Calculated properties

Mg_6 on clean β-Si3N4(0001), prior to any reaction with the substrate
functional: HSE06+D3(BJ)//r2SCAN+rVV10
remark: the same calculation in r2SCAN+rVV10 missed its lab check; an atom lies within the surface; the program warned about an electronic state; the surface is metastable, as it has a lower form; the flat form isn't level
heaped or upright minus flat-lying energy difference: 0.96 eV

α-AlF3(01-12) with a single AlF3 ad-unit, ligand transfer F* + AlCl(CH3)2 → CH3* + AlFCl(CH3), which hands CH3 to the added Al atom (originally bonded to 5 F), 1.92 nm² supercell
functional: RPBE//r2SCAN+rVV10
remark: not checked against measurements
ΔE of the deepest bound state found vs. the separated reactants: -1.83 eV
reaction energy from the most strongly bound state found to the separated products: 1.64 eV

C in place of Si close to the boundary between the SiO2 film and the 4H-SiC(1-100) substrate, interface 2, site 0.3 Å inside 4H-SiC, with 3 C and 1 O nearest neighbours bonded
functional: r2SCAN
remark: one site in one model; includes a wider rearrangement of the stack; the same calculation in HSE06 missed its lab check
+2/0 trap level above the valence band edge of 4H-SiC: 0.24 eV

clean Ag(111) single-crystal surface, ordered monolayer of the thiol C11H25NS (R-SH → RS* + ½ H2, R = 11-aminoundecyl), 4.63 × 10¹⁴ molecules/cm², 1 per cell
functional: optB88-vdW on rev-vdW-DF2 geometries
remark: this kind of calculation missed its lab check; without the metal adatoms that real thiolates bind; such changes were mostly too negative; noisy by about 0.05 eV
Φ_coated − Φ_uncoated: -1.06 eV

an Al vacancy near the interface of pseudomorphic Al0.5Ga0.5N on GaN(0001), 1.6 Å into the Al0.5Ga0.5N from interface 1, the Ga face, (0001), of GaN against Al0.5Ga0.5N, at a site bonded to 4 N
functional: HSE06
remark: one site in one model; the defect moves or rebonds away from this site; this method missed its lab check; includes rebonding
ΔQ between the relaxed geometries of charge states +3 and 0: 11.5 amu^½ Å

tungsten [Im-3m], ledge along [010] on the (100)-oriented surface, no reconstruction, monolayer-high, from the (701) vicinal surface with 11.1 Å wide terraces
functional: PBEsol
step relaxation energy per period (unrelaxed minus relaxed): 65 meV
total coordination deficit per step period relative to the terraces (r_cut = 3.28 Å): 1
period along the step edge: 3.16 Å
ledge height: 1.58 Å

a-Ga-Zn-O (cation ratio Ga:Zn = 1:5), O atom (of a hydroxyl; neighbours Zn at 1.97 Å (which has 4 O), Zn at 2.06 Å (3 O), Zn at 2.36 Å (5 O); H at 0.984 Å; 0.98 Å from the defect) at interstitial H (charge -1; as a hydroxyl; nearest metals Zn at 2.5 Å, Zn at 2.6 Å, Zn at 2.7 Å, Zn at 2.8 Å and Zn at 2.9 Å)
functional: r2SCAN
remark: not checked against measurements; a learned potential made the glass; metals trap two of the electrons, and in HSE06 such forms are almost never as stable as charge +1; includes a lasting rearrangement of the glass; without the cell's charged background, about 0.2 eV higher per unit of positive charge; with the core hole its sign may differ
initial-state contribution to the O 1s binding energy shift from the average over O atoms in the defect-free film: 0.35 eV
O 1s BE shift (initial state only, same atom, defective minus pristine): 0.90 eV

Pca2₁ HfO2 with 6.25% La on cation sites, compensated by vacancies on 1.56% of O sites, (111)-oriented film at +3% biaxial strain, single Hf30La2O63 special quasirandom structure
functional: r2SCAN+rVV10
cell volume divided by the number of cation sites: 34.93 Å³
mean anion polar displacement (fluorite reference): 0.230 Å
average in-plane normal stress, (σ1 + σ2)/2, tension positive: 8.0 GPa